Simulation summary

When ordered Cs0.5Na0.5VBr4 (space group R-3, rhombohedral) is calculated with HSE06, the computed band gap is 3.2 eV.

When Ba2Zn3 (space group Immm, orthorhombic) is calculated with r2SCAN, the elastic constant (C44) is 7.9 GPa, the elastic constant (C55) is 2.0 GPa and the elastic constant (C66) is 22.0 GPa.

When Mg2AgAu (space group P4/mmm, tetragonal) is calculated with r2SCAN, the width of hyperbolic range is 0.00 eV and the mean interband ε2 from 800 to 2500 nm is 29.

We ran r2SCAN on Mg3Ni20B6 (space group Fm-3m, cubic) and found that its energy of formation is -0.3 eV/atom.